r2SCAN's bands fitted to HSE06's (with spin-orbit coupling) gives MgBeSe₂ (I-42d, no. 122) a band gap of the bands used, in HSE06 with spin-orbit coupling of 3.49 eV.